Computed values

Zn2Ca3Li5 (space group P4/mbm, no. 127) by r²SCAN -> density 1.93 g/cm³, energy above competing phases 22 meV/atom, cohesive energy 1.79 eV/atom, states at Fermi level 0.58 per eV per atom
Ti2PbO6 (space group P-31m, no. 162) by r²SCAN -> density 6.45 g/cm³, energy above competing phases 19 meV/atom, cohesive energy 5.77 eV/atom
Mo5LaO8 (space group P2_1/c, no. 14) by r²SCAN -> density 7.66 g/cm³, energy above competing phases -78 meV/atom, cohesive energy 6.15 eV/atom
Zr3Sc2N4 (space group P-3m1, no. 164) by GGA-PBEsol -> density 6.03 g/cm³, energy above competing phases 40 meV/atom, states at Fermi level 0.35 per eV per atom
triclinic CaGe2O5 by r²SCAN -> density 4.85 g/cm³, energy above competing phases -11 meV/atom, cohesive energy 5.29 eV/atom [lab value: CaGe2O5 (phase not stated): density = 4.86 g/cm³]
Ag2Mo3Te3O16 (space group C2) by r²SCAN -> density 5.54 g/cm³, energy above competing phases 8 meV/atom, cohesive energy 4.59 eV/atom
V2TiO7 (space group Pa-3, no. 205) by GGA-PBEsol -> density 2.75 g/cm³, energy above competing phases -27 meV/atom
AlTa3B8 (space group P6/mmm, no. 191) by r²SCAN -> density 10.10 g/cm³, energy above competing phases 86 meV/atom, cohesive energy 6.91 eV/atom, states at Fermi level 0.24 per eV per atom